We ran DFT (r2SCAN) on a Si dangling bond (backed by two C and one N) near the interface of nitrided SiO2 on 4H-SiC(11-20) (0.6 Å into the 4H-SiC from interface 1, total charge 0, reaction: Si• + NH3 → Si-NH2 + H) (remark: one path at one site in one model; the bonds that change differ from those named; not checked against measurements) and found that its ΔE‡ (forward) is 1.24 eV, its reverse energy barrier is 0.24 eV and its ΔE = E_final − E_initial is 0.99 eV. We ran r2SCAN+rVV10 on a Si dangling bond (backed by two Si and one Ge, a model of the Pb1 centre) near the interface of SiO2 on Si0.75Ge0.25(001) strained to Si (1.0 Å into the Si0.75Ge0.25 from interface 1, total charge 0, reaction: Si-H + HF → Si-F + H2) (remark: one path at one site in one model; the reactants have a lower arrangement; not checked against measurements) and found that its ΔE‡ (forward) is 1.51 eV. We ran HISS on near-interface oxygen vacancy in a-SiO2/a-InGaZnO4, structural model 2 (1.8 Å into the amorphous SiO2 from interface 1, total charge 0, reaction: Si-Si + H2O → Si-OH + H-Si) (remark: one path at one site in one model; the bonds that change differ from those named; may include a change elsewhere in the stack; more than one step, with one saddle converged; not checked against measurements) and found that its ΔE‡ (forward) is 0.55 eV and its reverse energy barrier is 3.11 eV. We ran r2SCAN+rVV10 on a regular Si-N bond near the interface of nitrided SiO2 on Si(001) (1.5 Å into the amorphous SiO2 from interface 1, total charge 0, reaction: Si-N + HF → Si-F + H-N) (remark: one path at one site in one model; may include a change elsewhere in the stack; not checked against measurements) and found that its ΔE‡ (forward) is 0.63 eV, its reverse energy barrier is 1.30 eV and its ΔE = E_final − E_initial is -0.67 eV. We ran r2SCAN+rVV10 on vacant O site near the boundary between non-crystalline HfO2 and non-crystalline SiO2 (5.4 Å into the amorphous SiO2 from interface 1, total charge 0, reaction: Si-Si + H2 → Si-H + H-Si) (remark: one path at one site in one model; not checked against measurements) and found that its ΔE‡ (forward) is 3.27 eV. When a near-interface Si dangling-bond defect (two Ge neighbors, one Si neighbor) in HfO2/SiO2/strained Si0.75Ge0.25(001) (lattice-matched in plane to Si) (0.6 Å into the Si0.75Ge0.25 from interface 4, the lower (001) face of Si0.75Ge0.25 against SiO2, total charge +1, reaction: Si-H + H on an anion → bare Si + H2) is calculated with HISS (remark: one path at one site in one model; an end point may not be fully relaxed; the same calculation in HSE06 missed its lab check), the ΔE‡ (forward) is 0.57 eV.